compound, theory, remark, result
Ti diffusion along the [1-100] symmetric tilt boundary with a (11-22) boundary plane in hcp Ru, PBEsol, the same calculation in r2SCAN missed its lab check, energy difference between substitutional Ti and the most stable state of Ti there 0.00 eV; substitutional titanium–ruthenium vacancy pair energy relative to the most stable titanium state there 2.28 eV
lattice diffusion of Ti in Mo, RPBE, the same calculation in r2SCAN missed its lab check, energy difference between substitutional Ti and the most stable state of Ti there 0.00 eV; substitutional titanium–molybdenum vacancy pair energy relative to the most stable titanium state there 2.77 eV